crystal, space group, case, theory, remark, result
diamond cubic Si, -, "As–As complex (As_Si–As_Si), net spin 0 μB at charge +2 and 1 μB at charge +1", r²SCAN, "the pair isn't bound at some charges; from an extrapolated curve; such barriers missed their lab check, and real ones can be far lower", classical hole capture barrier at charge +1 from the configuration coordinate diagram 0.01 eV
MgO, Fm-3m, "Ga on Mg's site next to Sc on Mg's site, in its lowest form at each charge", r²SCAN, not checked against measurements, "minimum principal component of the elastic dipole tensor for q = 0 (positive = expansive) 10.5 eV; median of the three elastic dipole tensor eigenvalues for the defect with charge 0 (positive when the crystal tends to expand) 15.4 eV; highest principal component of the elastic dipole tensor, P_max (charge state 0, positive for expansion of the host) 20.1 eV"
m-HfO2, -, "Ti–S complex (Ti_Hf–S_O), charge +2, on the O site with 3 Hf at 2.04 to 2.14 Å, atom: Ti with 6 O at 1.94 to 2.19 Å and 1 S at 2.33 Å, part of the defect", r²SCAN ΔSCF, "such values missed their lab check, which had only other elements", Ti 2p initial-state CLS vs. Ti_Hf (q = 0) 0.09 eV
(2×1)-reconstructed Si0.5Ge0.5(100) surface with each dimer atom terminated by one hydrogen atom, -, "etch step H(g) → H (on the site's neighbour Si), with none of the surface's bonds parted (the first reaction of H• near the Si-Si back bond of (*Si)2SiH2; once the site has reacted with 1 H2), near the site: one Si that starts bonded to Si at 2.35, Si at 2.36, Si at 2.39 and Ge at 2.41 Å, 1.22 nm² cell", r²SCAN+rVV10, one random arrangement of the alloy, change in outward dipole moment per cell from the initial surface to the adsorbed products -0.05 e Å
amorphous indium-zinc oxide (1:2 In:Zn), -, "Zn atom (bonded to 4 O at 1.93 to 2.13 Å), defect-free, quenched sample 5", r²SCAN with semicore states, such values missed their lab check; a learned potential made the glass, ⁶⁷Zn NMR quadrupolar coupling parameter C_Q 24.7 MHz
"(0001) surface of GaN, three quarters of its topmost gallium atoms capped by OH and the remainder by H2O, after exchanging 5.7 OH per square nanometer for bromine", -, "removal of one surface atom as GaBr3(g), 1.05 nm² cell", HSE06//r²SCAN+rVV10, "not checked against measurements; a rebuilt layer, which a real surface needn't reach; an upper bound; the polar slab has an unscreened field; the starting surface has a lower form", "lowest removal energy found among the sites, with any ligands supplied by the surface 5.12 eV"
surface step Al(CH3)3(ads) → Al(CH3)2(ads) + CH3(ads) on Al/Sc-terminated Al3Sc(111) with a preadsorbed N(CH3)2 coverage of 4.3 nm⁻², -, 1.16 nm² cell, rev-vdW-DF2, "this method missed its lab check on clean surfaces' barriers; the surface itself rearranges; the saddle has no imaginary mode on a rigid slab; the layer rearranges into a higher form than its reference, and a lower one may exist; the barrier may be too low, as DFT didn't follow the whole path", forward activation barrier from the adsorbed reactant 1.23 eV
amorphous In-Zn oxide (In:Zn = 2:1), -, "Zn atom (bonded to 4 O; 3.63 Å from the defect) at an O vacancy holding two H (charge 0; as two H on metals; the missing O was bonded to 4 In; nearest metals In at 1.7 Å, In at 2.4 Å, In at 2.4 Å, In at 2.8 Å and Zn at 3.7 Å)", HSE06 on r²SCAN geometries, such values missed their lab check; a learned potential made the glass; includes a lasting rearrangement of the glass, ⁶⁷Zn NMR quadrupolar coupling parameter C_Q 29.8 MHz
interstitial H atom near the interface of a GeO2 layer on Ge(001), -, "0.3 Å into the amorphous GeO2 from interface 2, bonded to 1 O at charge +1, bonded to 1 Ge at charge -1, Fermi level at the VBM of Ge, against H2 molecules", HISS, one site in one model; not checked against measurements, "formation energy, charge state +1 -0.39 eV"
am-Al2O3 with a surface OH concentration of 7.2 per nm², -, "Al atom (in C2H6Al; bonded to 2 C, and to 2 O of the surface) of the adsorbed product of the step O-H* + AlMe3 → O-AlMe2* + CH4, coverage 0.90 per nm²", r²SCAN ΔSCF on r²SCAN+rVV10 geometries, "its lab check passed, but had no case like this; one small patch, and a learned potential made the glass; the surface is metastable, as it has a lower form; its calibration, in a metal, may not carry over; the product may have lower forms", "Al 2p3/2 binding energy (referenced to the vacuum level of the adsorbate-free surface, calibrated to one measured line) 78.61 eV"
"TaN(100) (cubic, clean, distorted)", -, "surface Ta atom (bonded to 5 N, and to Cl of the adsorbate; 0.6 Å below the adsorbate-free surface's top heavy atom; one of 4 alike) beside reacted SnCl4 (split into Cl2Sn (on Ta) and 2 × Cl (on Ta)), coverage 0.65 per nm²", r²SCAN ΔSCF on r²SCAN+rVV10 geometries, "its lab check passed, but had no case like this; the thin slab distorts; the surface is metastable, as it has a lower form; the slab is probably too thin, so it may be 0.4 eV off; other products may be lower", "ΔBE(Ta 4f7/2) vs. the substrate peak 0.04 eV; initial-state Ta 4f7/2 chemical shift referenced to the substrate signal -0.03 eV; Ta 4f7/2 XPS shift due to final-state effects, measured from the substrate's own peak 0.07 eV"
AlRh, "Pm-3m, no. 221", "Zr diffusion via vacancies, on Rh's site, paired with a vacancy of Rh", r²SCAN, -, zirconium Bader net charge in the minimum-energy state 1.14 e; Zr magnetic moment in the lowest-energy configuration 0 μB; relaxation volume in the lowest-energy state 7.7 Å³; minimum Zr-Al distance in the ground state 2.73 angstrom; minimum Zr-Rh distance in the ground state 2.92 angstrom